DFT results

According to PBEsol, ZnHgHf2O6 in R32 (1 + 1 superlattice) has a crystal density of 9.691 g/cm³, a mean nearest-neighbour distance of 2.030 Å, an a of 5.435 Å, a cell parameter along the c axis of 14.45 Å, a mean separation ⟨d⟩ between mercury and its 3 closest neighbors of 2.177 Å and a mean separation ⟨d⟩ between zinc and its 3 closest neighbors of 1.944 Å.

According to LDA, HfScN2 in P4/mmm (1 + 1 superlattice) has a density of electronic states g(E) within roughly 0.4 eV on either side of the Fermi level of 0.206 states/eV per atom.

According to MACE-MPA-0 (machine-learned potential), Y2MnNiCo2 in Pmna (2 + 2 superlattice) has a Voigt–Reuss–Hill shear modulus of 37.05 GPa, a Hill-averaged Young's modulus of 99.01 GPa, a ν_H of 0.336, a speed of sound (longitudinal, polycrystalline) of 4.571 km s⁻¹, a transverse elastic wave velocity in the polycrystal of 2.271 km s⁻¹ and a θ_D^el of 302.6 K.

At the SevenNet-0 (machine-learned potential) level, MnCoAs2P2 in P2 (2 + 2 superlattice) (remark: doubtful: it relaxed to a cell whose proportions differ from the given one's by over 8%) shows a volume of 14 Å³/atom.

According to PBE+D3(BJ), a sheet of Sb2SeTe2 (two layers, turned 180°, Te over Se) has an a of 4.155 Å, a mean nearest-neighbour distance of 2.947 Å, a distance between the outermost atomic planes of 18.19 Å and a distance between the centres of the two layers of 10.90 Å.

At the PBE level, TaNbCN in P3m1 shows a volume of 11 Å³/atom.

At the PBE level, a sheet of TiSe2 (titanium(IV) selenide) (two layers, parallel, Se over Se) shows a calculated band gap E_g of 0.3 eV.

At the PBEsol level, Sn2Pb2S2SeTe in Pm (2 + 2 superlattice) shows a crystal density of 6.767 g/cm³, a mean nearest-neighbour distance of 2.814 Å, an a of 4.274 Å, a b lattice parameter of 4.212 Å, a cell parameter along the c axis of 12.58 Å and a lattice angle β of the conventional cell of 91.05 deg.

At the PBE+D3(BJ) level, a sheet of Sb2Se3 (two layers, parallel, Se over a deeper Se) shows a calculated direct gap E_g,dir of 0.332 eV.

When CuScO2 (phase not stated) is measured, the optical gap is 3.3 eV. According to r2SCAN, 2H-CuScO2 in P63/mmc has a calculated band gap E_g of 2.6 eV.

At the rSCAN level, a sheet of Bi2Te3 (dibismuth tritelluride) shows an electron affinity (EA) of 4.3 eV.

In the lab, Si (Fd-3m) shows a bulk modulus of 97.83 GPa (diamond, single crystal, from stiffness constants). At the GFN1-xTB (tight binding) level, diamond cubic elemental silicon shows a bulk modulus B of 84 GPa.